First-principles data

With DD-r2SCAN + one-dimensional multiphonon theory with HSE06 coupling, we obtain for a molybdenum interstitial (Mo(i)) in gallium nitride (GaN) (total magnetic moment 2 μB for q = +4 and 3 μB for q = +3, metastable configuration at q = +4) (remark: the repulsion is overstated; such values missed their lab check badly, and real capture can be far faster) a direct NMP hole capture cross section, 300 K, charge state +3 of 3.4e-22 cm².
With HSE06 + one-dimensional multiphonon theory, we obtain for substitutional lithium on the hafnium site (LiHf) in baddeleyite-type hafnium oxide (total magnetic moment 0 μB for q = -1 and 1 μB for q = -2, metastable configuration at q = -2) (remark: one charge is never the lowest (negative U); the carrier changes its orbital on the way; one vibration describes it poorly; the host also self-traps holes; from an extrapolated curve; other routes probably dominate; such values missed their lab check badly, and real capture can be far faster) a direct NMP hole capture cross section, 300 K, charge state -2 of 3.2e-20 cm², a direct NMP hole capture cross section, 450 K, charge state -2 of 4.1e-18 cm², a direct multiphonon hole capture coefficient at room temperature for the defect in charge state -2 of 2.1e-13 cm³/s and a thermal activation energy of σp near 300 K, hole capture by the defect in charge state -2 of 0.38 eV.
With DD-r2SCAN + one-dimensional multiphonon theory with HSE06 coupling, we obtain for a chlorine–vacancy defect pair (ClC–VC) in 4H-silicon carbide (C(h)–C(h) pair, M = 1 μB (q = +2), M = 0 μB (q = +1), metastable at q = +2) (remark: other routes probably dominate; such values missed their lab check badly, and real capture can be far faster) a σn(T = 300 K) for direct multiphonon capture of an electron at a defect of charge +2 of 9.5e-22 cm².
With DD-r2SCAN + one-dimensional multiphonon theory with HSE06 coupling, we obtain for substitutional nitrogen on the oxygen site (NO) in IGZO (InGaZnO4) (space group #10) (ordered-cation model, O site with local environment Ga×2, Zn×2, mean 1.99 Å, N↑ − N↓ equivalent to 2 μB at q = +3 and 1 μB at q = +2) (remark: one charge is never the lowest (negative U); the spin is unsure; an unsure charge correction; the repulsion is overstated; such values missed their lab check badly, and real capture can be far faster) a direct NMP hole capture cross section, 300 K, charge state +2 of 8.2e-22 cm².
With HSE06 + one-dimensional multiphonon theory, we obtain for Te on Si's site next to a vacancy of Si in diamond cubic Si (space group Fd-3m) (net spin 1 μB at charge +1 and 2 μB at charge 0) (remark: the spin is unsure; the carrier changes its orbital on the way; from an extrapolated curve; such values missed their lab check badly, and real capture can be far faster) a direct NMP hole capture cross section, 300 K, charge state 0 of 9.6e-16 cm², a direct NMP hole capture cross section, 150 K, charge state 0 of 1.2e-16 cm², a direct NMP hole capture cross section, 450 K, charge state 0 of 2.3e-15 cm², a direct multiphonon hole capture coefficient at room temperature for the defect in charge state 0 of 1.5e-08 cm³/s and a thermal activation energy of σp near 300 K, hole capture by the defect in charge state 0 of 0.07 eV.
With HISS + one-dimensional multiphonon theory with HSE06 coupling, we obtain for As on Si's site in β-Si3N4 (space group P63/m) (net spin 1 μB at charge -2 and 0 μB at charge -3) (remark: it has rearranged away from the named sites; one charge is never the lowest (negative U); other routes probably dominate; the repulsion is overstated; such values missed their lab check badly, and real capture can be far faster) a σn(T = 300 K) for direct multiphonon capture of an electron at a defect of charge -2 of 1.3e-21 cm².